[DFT (LDA)] intermetallic Cu₈In (space group I4/mmm), (100) face, film thickness 7.8 Å (remark: doubtful: it includes the strain energy of another functional's geometry): surface energy = 2.18 J/m^2
[AM05] Rb3KCu2P2 (space group Pm), neutral Rb vacancy (site 3 of 3), 32-atom cell (remark: doubtful): total spin moment per cell = 0.234 Bohr magnetons, maximum atom-resolved spin moment = 0.062 Bohr magnetons